AlSi2P (R3m, No. 160) was studied in DD-r2SCANH, where its excess of the smallest direct bandgap over the fundamental bandgap at the DD-r2SCANH level equals 0.83 eV.

(BF3)(SeOF2)(CF4)2 (P1, No. 1) was studied in DD-r2SCANH with spin-orbit coupling, where its excess of the smallest direct bandgap over the fundamental bandgap at the DD-r2SCANH level equals 0.00 eV.

huntite (CaMg3(CO3)4) was studied in DD-r2SCANH, where its excess of the smallest direct bandgap over the fundamental bandgap at the DD-r2SCANH level equals 0.01 eV.

Within DD-r2SCANH, rock-salt MgS (Fm-3m) is found to have an excess of the smallest direct bandgap over the fundamental bandgap at the DD-r2SCANH level of 1.19 eV.

Within DD-r2SCANH, CoAl3O6 (R3, No. 146) is found to have an excess of the smallest direct bandgap over the fundamental bandgap at the DD-r2SCANH level of 0.04 eV.

Within DD-r2SCANH, kyanite (Al2SiO5) is found to have an excess of the smallest direct bandgap over the fundamental bandgap at the DD-r2SCANH level of 0.12 eV.

ScMoB4 (Pbam, No. 55) was studied in DD-r2SCANH with spin-orbit coupling, where its excess of the smallest direct bandgap over the fundamental bandgap at the DD-r2SCANH level equals 0.20 eV.

ScSbS3 (Pnma, No. 62) was studied in DD-r2SCANH with spin-orbit coupling, where its excess of the smallest direct bandgap over the fundamental bandgap at the DD-r2SCANH level equals 0.08 eV.

Cs5SnP3 (P2_1/c, No. 14) was studied in DD-r2SCANH with spin-orbit coupling, where its excess of the smallest direct bandgap over the fundamental bandgap at the DD-r2SCANH level equals 0.04 eV.

Within DD-r2SCANH with spin-orbit coupling, NaLiMo2O2Br2F8 (P-1, No. 2) is found to have an excess of the smallest direct bandgap over the fundamental bandgap at the DD-r2SCANH level of 0.00 eV.

B1 CsH was studied in DD-r2SCANH with spin-orbit coupling, where its excess of the smallest direct bandgap over the fundamental bandgap at the DD-r2SCANH level equals 0.00 eV.

Within DD-r2SCANH, rhombohedral AlF3 is found to have an excess of the smallest direct bandgap over the fundamental bandgap at the DD-r2SCANH level of 0.00 eV.

Within DD-r2SCANH with spin-orbit coupling, Rb3K3BaHfNb6O21 (P1) is found to have an excess of the smallest direct bandgap over the fundamental bandgap at the DD-r2SCANH level of 0.16 eV.

NaPS2 (Cc, No. 9) was studied in DD-r2SCANH, where its excess of the smallest direct bandgap over the fundamental bandgap at the DD-r2SCANH level equals 0.01 eV.

LiGaO2 (I-42d, No. 122) was studied in DD-r2SCANH with spin-orbit coupling, where its excess of the smallest direct bandgap over the fundamental bandgap at the DD-r2SCANH level equals 0.00 eV.

SrBe3O4 (P-62c, No. 190) was studied in DD-r2SCANH with spin-orbit coupling, where its excess of the smallest direct bandgap over the fundamental bandgap at the DD-r2SCANH level equals 0.00 eV.

Within DD-r2SCANH with spin-orbit coupling, NaSbTe2 (R-3m, No. 166) is found to have an excess of the smallest direct bandgap over the fundamental bandgap at the DD-r2SCANH level of 0.16 eV.

Within DD-r2SCANH with spin-orbit coupling, Cu2Ga2Se3S (C2, No. 5) is found to have an excess of the smallest direct bandgap over the fundamental bandgap at the DD-r2SCANH level of 0.00 eV.

NaBaTiNbO6 (R3m) was studied in DD-r2SCANH with spin-orbit coupling, where its excess of the smallest direct bandgap over the fundamental bandgap at the DD-r2SCANH level equals 0.00 eV.

Within DD-r2SCANH with spin-orbit coupling, Na2CdBr4 (Pbam) is found to have an excess of the smallest direct bandgap over the fundamental bandgap at the DD-r2SCANH level of 0.00 eV.

Be2Al2O5 (Pna2_1, No. 33) was studied in DD-r2SCANH, where its excess of the smallest direct bandgap over the fundamental bandgap at the DD-r2SCANH level equals 0.45 eV.

wurtzite GaAs was studied in DD-r2SCANH with spin-orbit coupling, where its excess of the smallest direct bandgap over the fundamental bandgap at the DD-r2SCANH level equals 0.00 eV.

Within DD-r2SCANH with spin-orbit coupling, GaAlF6 (P312) is found to have an excess of the smallest direct bandgap over the fundamental bandgap at the DD-r2SCANH level of 0.06 eV.

Si2P2S (Cmc2_1, No. 36) was studied in DD-r2SCANH, where its excess of the smallest direct bandgap over the fundamental bandgap at the DD-r2SCANH level equals 0.02 eV.